First-principles data

* Li₂AuSn in F4̄3m, cubic: PBEsol average DOS within approximately ±0.2 eV of the Fermi level 0.250 states/eV per atom, mean Fermi velocity ⟨vF⟩ 10.62 10⁵ m/s, arithmetic mean of the Voigt and Reuss shear moduli 28.60 GPa, aggregate Young's modulus Y (VRH) 74.97 GPa, C11 80.45 GPa, C12 58.67 GPa
* VRuN in P4/nmm, tetragonal: PBEsol average DOS within approximately ±0.2 eV of the Fermi level 0.769 states/eV per atom, arithmetic mean of the Voigt and Reuss shear moduli 182.3 GPa, aggregate Young's modulus Y (VRH) 460.6 GPa, C11 570.0 GPa, C12 208.0 GPa, C13 215.1 GPa
* AlGa₂ in Fm3̄m, cubic: WC (remark: doubtful) average DOS within approximately ±0.2 eV of the Fermi level 0.424 states/eV per atom, mean Fermi velocity ⟨vF⟩ 12.29 10⁵ m/s
* AlB2-type lutetium diboride: PBE average DOS within approximately ±0.2 eV of the Fermi level 0.287 states/eV per atom, mean Fermi velocity ⟨vF⟩ 6.865 10⁵ m/s
* AlB2-type TiB2 in P6/mmm, -2.4% uniaxial strain along [1-100]: revPBE average DOS within approximately ±0.2 eV of the Fermi level 0.123 states/eV per atom
* alpha-diplatinum silicide, +3% (001) biaxial strain: PBEsol average DOS within approximately ±0.2 eV of the Fermi level 0.471 states/eV per atom, mean Fermi velocity ⟨vF⟩ 5.927 10⁵ m/s, direction-averaged ωp 6.632 eV, ab-plane unscreened plasma frequency 6.954 eV, Drude plasma energy ħω_p along the c axis 5.936 eV, ρ0λ averaged over transport directions 9.731 10⁻¹⁶ Ω m²
* Al₂NP in P4̄m2, tetragonal: MS2 average DOS within approximately ±0.2 eV of the Fermi level 0.064 states/eV per atom
* RuMo in P-3m1, on the lattice of RuIr: r2SCAN average DOS within approximately ±0.2 eV of the Fermi level 0.826 states/eV per atom, mean Fermi velocity ⟨vF⟩ 4.728 10⁵ m/s, direction-averaged ωp 6.984 eV, ab-plane unscreened plasma frequency 7.600 eV, Drude plasma energy ħω_p along the c axis 5.554 eV, ρ0λ averaged over transport directions 6.067 10⁻¹⁶ Ω m²
* copper, P = 3 GPa: TPSS average DOS within approximately ±0.2 eV of the Fermi level 0.290 states/eV per atom, mean Fermi velocity ⟨vF⟩ 11.12 10⁵ m/s
* ZrTiNb₂N₄ in I4̄m2, tetragonal: PBEsol average DOS within approximately ±0.2 eV of the Fermi level 0.443 states/eV per atom, arithmetic mean of the Voigt and Reuss shear moduli 159.8 GPa, aggregate Young's modulus Y (VRH) 408.5 GPa, C11 659.0 GPa, C12 133.6 GPa, C13 125.7 GPa
* hafnium indium carbide MAX phase in P6₃/mmc, hexagonal: LDA average DOS within approximately ±0.2 eV of the Fermi level 0.245 states/eV per atom
* Pt3Ni2 in P-3m1: PBEsol average DOS within approximately ±0.2 eV of the Fermi level 1.851 states/eV per atom
* LiPb₂Sn in Fm3̄m, cubic: LDA average DOS within approximately ±0.2 eV of the Fermi level 0.564 states/eV per atom, mean Fermi velocity ⟨vF⟩ 7.940 10⁵ m/s
* fluorite-type niobium dihydride, -1.2% uniaxial strain parallel to [001]: PBEsol average DOS within approximately ±0.2 eV of the Fermi level 0.321 states/eV per atom, mean Fermi velocity ⟨vF⟩ 5.553 10⁵ m/s, direction-averaged ωp 6.066 eV, ab-plane unscreened plasma frequency 6.120 eV, Drude plasma energy ħω_p along the c axis 5.955 eV, ρ0λ averaged over transport directions 7.997 10⁻¹⁶ Ω m²
* Ta₃Au in Pm3̄n, cubic, at the lattice parameters of Zr₃Au: r2SCAN+SOC average DOS within approximately ±0.2 eV of the Fermi level 1.304 states/eV per atom
* fluorite-type AuIn₂, +0.8% (001) biaxial strain: PBE+D3 average DOS within approximately ±0.2 eV of the Fermi level 0.349 states/eV per atom, mean Fermi velocity ⟨vF⟩ 11.50 10⁵ m/s, E_strain 0.224 meV/atom, mean in-plane stress (negative in compression) 0.445 GPa
* hexagonal close-packed zinc: PBE+SOC average DOS within approximately ±0.2 eV of the Fermi level 0.178 states/eV per atom, mean Fermi velocity ⟨vF⟩ 14.57 10⁵ m/s
* 211 MAX phase Ti₂AlC, at the lattice parameters of Ti₂GaC: LDA average DOS within approximately ±0.2 eV of the Fermi level 0.325 states/eV per atom
* CaZn₂Sb₂ in P3̄m1, trigonal, P = 1.5 GPa: PBE+SOC average DOS within approximately ±0.2 eV of the Fermi level 0.046 states/eV per atom
* AlTaC₂ in R3̄m, rhombohedral: r2SCAN average DOS within approximately ±0.2 eV of the Fermi level 0.135 states/eV per atom, direction-averaged ωp 4.604 eV, ab-plane unscreened plasma frequency 4.703 eV, Drude plasma energy ħω_p along the c axis 4.401 eV, ρ0λ averaged over transport directions 18.71 10⁻¹⁶ Ω m², in-plane ρ0 × λ (⊥ c) 17.93 10⁻¹⁶ Ω m²
* CrB-type niobium monoboride: PBE average DOS within approximately ±0.2 eV of the Fermi level 0.233 states/eV per atom, mean Fermi velocity ⟨vF⟩ 5.972 10⁵ m/s, direction-averaged ωp 4.893 eV, ρ0λ averaged over transport directions 13.95 10⁻¹⁶ Ω m²
* NbIr2Al in P4/mmm: LDA average DOS within approximately ±0.2 eV of the Fermi level 0.454 states/eV per atom, mean Fermi velocity ⟨vF⟩ 6.757 10⁵ m/s
* B2 cobalt aluminide, -2% uniaxial strain parallel to [001]: PBEsol average DOS within approximately ±0.2 eV of the Fermi level 0.416 states/eV per atom, direction-averaged ωp 4.100 eV, ab-plane unscreened plasma frequency 4.161 eV, Drude plasma energy ħω_p along the c axis 3.975 eV, ρ0λ averaged over transport directions 16.28 10⁻¹⁶ Ω m², in-plane ρ0 × λ (⊥ c) 15.29 10⁻¹⁶ Ω m²
* MoVN2 in P-6m2, on the lattice of NbVN2: r2SCAN average DOS within approximately ±0.2 eV of the Fermi level 0.445 states/eV per atom, mean Fermi velocity ⟨vF⟩ 3.458 10⁵ m/s, direction-averaged ωp 4.154 eV, ab-plane unscreened plasma frequency 5.016 eV, Drude plasma energy ħω_p along the c axis 1.197 eV, ρ0λ averaged over transport directions 12.04 10⁻¹⁶ Ω m²